DFT results

2H-MoTe2 (space group P6_3/mmc), Ti dopant on a Mo site, at the chemical-potential limit giving the lowest formation energy, Δμ(Ti) = -2.5 eV, Δμ(Mo) = -0.92 eV (elemental references) by r2SCAN+rVV10 with HSE06 band edges (remark: not checked against measurements) -> formation energy (charge 0, Fermi level at VBM) 0.91 eV, formation energy (charge -1, Fermi level at VBM) 1.34 eV, formation energy (charge -2, Fermi level at VBM) 2.07 eV, defect formation energy at mid-gap 0.75 eV
β-Si3N4, As interstitial defect, each chemical potential set to the energy per atom of the pure element by DFT-HSE06 (remark: a lower state may be missing; not checked against measurements) -> formation energy (charge -1, Fermi level at VBM) 9.51 eV, formation energy (charge -3, Fermi level at VBM) 18.22 eV
B1 MgO, P dopant on an O site, at the chemical-potential limit giving the lowest formation energy, Δμ(P) = -0.18 eV, Δμ(O) = -4.7 eV (elemental references) by r2SCAN with HSE06 band edges (remark: not checked against measurements) -> formation energy (charge +2, Fermi level at VBM) 1.96 eV, formation energy (charge +1, Fermi level at VBM) 3.54 eV, formation energy (charge 0, Fermi level at VBM) 5.85 eV, formation energy (charge -1, Fermi level at VBM) 9.19 eV, defect formation energy at mid-gap 5.85 eV
2H-WS2 (space group P6_3/mmc), Rh dopant on a W site, at the chemical-potential limit giving the lowest formation energy, Δμ(Rh) = -1.17 eV, Δμ(W) = -2.15 eV (elemental references) by r2SCAN+rVV10 with HSE06 band edges (remark: a lower state may be missing; not checked against measurements) -> formation energy (charge -2, Fermi level at VBM) 5.11 eV
4H-SiC, Rh dopant on a Si site, site 2b, first shell 4 × C at 1.89 Å on average, in the dopant's best-case growth limit, with Rh at -1.1 eV and Si at -0.59 eV versus their elemental reference phases by r2SCAN with HSE06 band edges (remark: an unsure finite-size correction; not checked against measurements) -> formation energy (charge -3, Fermi level at VBM) 13.91 eV
corundum (Al2O3), Cd dopant on an Al site, at the chemical-potential limit giving the lowest formation energy, Δμ(Cd) = -1.42 eV, Δμ(Al) = -6.62 eV (elemental references) by r2SCAN with HSE06 band edges (remark: not checked against measurements) -> formation energy (charge -1, Fermi level at VBM) 5.14 eV, formation energy (charge -2, Fermi level at VBM) 14.14 eV, defect formation energy at mid-gap 1.09 eV
ScAl7N8 (space group Cm), C on Al's site, an ordered alloy, on the 2a site with 4 N neighbours at a mean 1.91 Å, in the growth that favours it most, with chemical potentials relative to the elements of 0 eV for C and -2.23 eV for Al by r2SCAN with HSE06 band edges (remark: the host itself is unstable; the chemical potentials are unsure; not checked against measurements) -> formation energy (charge +1, Fermi level at VBM) 1.71 eV, formation energy (charge 0, Fermi level at VBM) 5.18 eV, formation energy (charge -1, Fermi level at VBM) 8.43 eV, formation energy (charge -2, Fermi level at VBM) 13.35 eV, defect formation energy at mid-gap 4.39 eV
2H-MoSe2, Cr dopant on a Mo site, at the chemical-potential limit giving the lowest formation energy, Δμ(Cr) = -2.11 eV, Δμ(Mo) = -2.27 eV (elemental references) by r2SCAN+rVV10 with HSE06 band edges (remark: the defect may not keep this charge in a larger cell; not checked against measurements) -> formation energy (charge -2, Fermi level at VBM) 3.59 eV
zinc-blende InP, Ge dopant on an In site, at the chemical-potential limit giving the lowest formation energy, Δμ(Ge) = -0.04 eV, Δμ(In) = -0.71 eV (elemental references) by r2SCAN+rVV10 with HSE06 band edges + a hydrogenic model with r2SCAN's band mass (remark: not checked against measurements) -> formation energy (charge 0, Fermi level at VBM) 0.85 eV
bixbyite In2O3, Cl interstitial defect, dopant-favourable growth limit, μ_Cl − μ_Cl(elemental) = -1.2 eV by r2SCAN with HSE06 band edges (remark: a lower state may be missing; not checked against measurements) -> formation energy (charge +2, Fermi level at VBM) 2.73 eV, formation energy (charge +1, Fermi level at VBM) 3.19 eV, formation energy (charge 0, Fermi level at VBM) 4.93 eV, formation energy (charge -1, Fermi level at VBM) 6.77 eV, defect formation energy at mid-gap 4.50 eV
WO3 (space group P21/c), B on O's site, on the 4e site with 2 W neighbours at a mean 1.91 Å, in the growth that favours it most, with chemical potentials relative to the elements of -2.89 eV for B and -2.3 eV for O by r2SCAN with HSE06 band edges (remark: a lower state may be missing; an unsure finite-size correction; not checked against measurements) -> formation energy (charge +5, Fermi level at VBM) -11.51 eV, defect formation energy at mid-gap -3.74 eV
α-AlF3 (space group R-3c), interstitial Si, in the growth that favours it most, with chemical potentials relative to the elements of 0 eV for Si by r2SCAN with HSE06 band edges (remark: a lower state may be missing; an unsure finite-size correction; not checked against measurements) -> formation energy (charge +3, Fermi level at VBM) -8.55 eV, formation energy (charge +2, Fermi level at VBM) -5.61 eV, defect formation energy at mid-gap 4.90 eV
tetragonal HfSiO4 (space group I4_1/amd), Y dopant on a Hf site, at the chemical-potential limit giving the lowest formation energy, Δμ(Y) = -8.58 eV, Δμ(Hf) = -9.45 eV (elemental references) by r2SCAN with HSE06 band edges + a polaron self-interaction correction (remark: not checked against measurements) -> formation energy (charge 0, Fermi level at VBM) 2.15 eV
rhombohedral GeTe, Mn dopant on a Ge site, at the chemical-potential limit giving the lowest formation energy, Δμ(Mn) = -1.23 eV, Δμ(Ge) = 0 eV (elemental references) by r2SCAN+rVV10 with HSE06 band edges (remark: not checked against measurements) -> formation energy (charge 0, Fermi level at VBM) 0.38 eV, defect formation energy at mid-gap 0.38 eV
monoclinic As2Se3 (space group P2_1/c), In dopant on an As site, 3-fold Se-coordinated 4e site, d_avg = 2.42 Å, growth conditions minimizing the formation energy, μ_In = -1.33 eV and μ_As = 0 eV with the elemental references set to zero by r2SCAN+rVV10 with HSE06 band edges (remark: a lower state may be missing; not checked against measurements) -> formation energy (charge -1, Fermi level at VBM) 2.50 eV, formation energy (charge -2, Fermi level at VBM) 4.30 eV
zinc-blende GaSb (space group F-43m), interstitial C, in the growth that favours it most, with chemical potentials relative to the elements of 0 eV for C by r2SCAN+rVV10 with HSE06 band edges (remark: an unsure finite-size correction; a lower state may be missing; not converged with the cell's size; not checked against measurements) -> formation energy (charge +1, Fermi level at VBM) 4.37 eV, formation energy (charge 0, Fermi level at VBM) 4.52 eV, formation energy (charge -1, Fermi level at VBM) 5.17 eV, formation energy (charge -2, Fermi level at VBM) 6.41 eV, defect formation energy at mid-gap 4.52 eV
2H-WSe2, Na dopant on a W site, at the chemical-potential limit giving the lowest formation energy, Δμ(Na) = -2 eV, Δμ(W) = -1.8 eV (elemental references) by r2SCAN+rVV10 with HSE06 band edges (remark: not checked against measurements) -> formation energy (charge 0, Fermi level at VBM) 4.03 eV, formation energy (charge -1, Fermi level at VBM) 4.54 eV, formation energy (charge -2, Fermi level at VBM) 5.48 eV, formation energy (charge -3, Fermi level at VBM) 7.08 eV, defect formation energy at mid-gap 3.79 eV
tetragonal ordered Ge0.25Si0.75 (space group P-4m2), W interstitial defect, atomically ordered alloy, growth limit most favourable to defect formation, tungsten chemical potential of -0.93 eV measured from the element by r2SCAN with HSE06 band edges (remark: a lower state may be missing; the defect may not keep this charge in a larger cell; not checked against measurements) -> formation energy (charge +2, Fermi level at VBM) 4.47 eV, formation energy (charge -1, Fermi level at VBM) 5.83 eV
zinc-blende ZnSe (space group F-43m), La dopant on a Zn site, at the chemical-potential limit giving the lowest formation energy, Δμ(La) = -3.31 eV, Δμ(Zn) = -0.01 eV (elemental references) by r2SCAN with HSE06 band edges (remark: not converged with the cell's size; not checked against measurements) -> formation energy (charge +1, Fermi level at VBM) 0.48 eV, defect formation energy at mid-gap 1.69 eV
diamond cubic Si (space group Fd-3m), Ca on Si's site, in the growth that favours it most, with chemical potentials relative to the elements of -1.27 eV for Ca and 0 eV for Si by r2SCAN with HSE06 band edges (remark: not converged with the cell's size; not checked against measurements) -> formation energy (charge +2, Fermi level at VBM) 3.81 eV, formation energy (charge +1, Fermi level at VBM) 3.83 eV, formation energy (charge 0, Fermi level at VBM) 4.36 eV, formation energy (charge -1, Fermi level at VBM) 5.03 eV, formation energy (charge -2, Fermi level at VBM) 6.09 eV, defect formation energy at mid-gap 4.36 eV
monoclinic ordered In0.125Al0.875N (space group Cm), Ca dopant on an Al site, ordered alloy, Wyckoff position 2a, neighbors: 4 N, mean distance 1.91 Å, element-referenced chemical potentials Ca: -2.43 eV, Al: -3.06 eV by r2SCAN with HSE06 band edges (remark: not converged with the cell's size; not checked against measurements) -> formation energy (charge -1, Fermi level at VBM) 4.43 eV, defect formation energy at mid-gap 2.16 eV
hexagonal BN, Zn dopant on a B site, at the chemical-potential limit giving the lowest formation energy, Δμ(Zn) = 0 eV, Δμ(B) = -1.77 eV (elemental references) by r2SCAN+rVV10 with HSE06 band edges (remark: not converged with the cell's size; an unsure finite-size correction; not checked against measurements) -> formation energy (charge -3, Fermi level at VBM) 18.67 eV
zinc-blende CdS, P dopant on a S site, at the chemical-potential limit giving the lowest formation energy, Δμ(P) = -0.27 eV, Δμ(S) = -1.54 eV (elemental references) by r2SCAN with HSE06 band edges + a polaron self-interaction correction (remark: not checked against measurements) -> formation energy (charge 0, Fermi level at VBM) 1.30 eV
tetragonal GeO2, H interstitial defect, dopant-favourable growth limit, μ_H − μ_H(elemental) = -0.71 eV by r2SCAN with HSE06 band edges (remark: not checked against measurements) -> formation energy (charge +1, Fermi level at VBM) -1.48 eV, defect formation energy at mid-gap 0.40 eV
In4AsP3 (space group P-43m), interstitial O, an ordered alloy, in the growth that favours it most, with chemical potentials relative to the elements of -3.27 eV for O by r2SCAN+rVV10 with HSE06 band edges (remark: a lower state may be missing; not checked against measurements) -> formation energy (charge +2, Fermi level at VBM) 2.55 eV, formation energy (charge 0, Fermi level at VBM) 1.90 eV, formation energy (charge -2, Fermi level at VBM) 4.29 eV, defect formation energy at mid-gap 1.90 eV
rutile (TiO2), Pt interstitial defect, dopant-favourable growth limit, μ_Pt − μ_Pt(elemental) = 0 eV by r2SCAN with HSE06 band edges (remark: a lower state may be missing; not checked against measurements) -> formation energy (charge +4, Fermi level at VBM) -5.06 eV, formation energy (charge +3, Fermi level at VBM) -2.57 eV, formation energy (charge +2, Fermi level at VBM) -0.47 eV
ferroelectric orthorhombic HfO2, S dopant on an O site, Wyckoff position 4a, coordinated by 3 Hf and 1 O at 2.21 Å on average, most favourable growth limit, μ_S − μ_S(element) = 0 eV and μ_O − μ_O(element) = -2.93 eV by r2SCAN with HSE06 band edges (remark: not checked against measurements) -> formation energy (charge +3, Fermi level at VBM) -1.83 eV, formation energy (charge +2, Fermi level at VBM) -1.37 eV, formation energy (charge +1, Fermi level at VBM) 0.73 eV, formation energy (charge 0, Fermi level at VBM) 2.31 eV, defect formation energy at mid-gap 2.31 eV
cubic CaF2 (space group Fm-3m), Ge dopant on a Ca site, each chemical potential set to the energy per atom of the pure element by DFT-HSE06 (remark: not checked against measurements) -> formation energy (charge -3, Fermi level at VBM) 31.19 eV, formation energy (charge -4, Fermi level at VBM) 40.31 eV
beta-Ga2O3, Li interstitial defect, Li chemical potential of 0 eV relative to its elemental reference by r2SCAN with HSE06 band edges (remark: a lower state may be missing; not checked against measurements) -> formation energy (charge +1, Fermi level at VBM) -3.87 eV, defect formation energy at mid-gap -1.78 eV
ferroelectric LiNbO3 (space group R3c), P on Nb's site, in the growth that favours it most, with chemical potentials relative to the elements of -6.56 eV for P and -7.45 eV for Nb by r2SCAN with HSE06 band edges (remark: not checked against measurements) -> formation energy (charge +4, Fermi level at VBM) -3.92 eV, formation energy (charge +3, Fermi level at VBM) -2.00 eV, formation energy (charge +2, Fermi level at VBM) -0.69 eV, formation energy (charge +1, Fermi level at VBM) 1.33 eV, formation energy (charge 0, Fermi level at VBM) 2.82 eV, defect formation energy at mid-gap 2.82 eV
B4C (space group Cm), interstitial Cr, in the growth that favours it most, with chemical potentials relative to the elements of -0.74 eV for Cr by r2SCAN with HSE06 band edges (remark: a lower state may be missing; not checked against measurements) -> formation energy (charge +1, Fermi level at VBM) 3.88 eV, formation energy (charge 0, Fermi level at VBM) 5.58 eV, formation energy (charge -1, Fermi level at VBM) 8.50 eV, formation energy (charge -2, Fermi level at VBM) 11.78 eV, formation energy (charge -3, Fermi level at VBM) 15.66 eV, defect formation energy at mid-gap 5.58 eV
cubic C (space group Fd-3m), Al interstitial defect, dopant-favourable growth limit, μ_Al − μ_Al(elemental) = -0.47 eV by r2SCAN with HSE06 band edges (remark: a lower state may be missing; not checked against measurements) -> formation energy (charge +1, Fermi level at VBM) 16.00 eV, formation energy (charge 0, Fermi level at VBM) 18.15 eV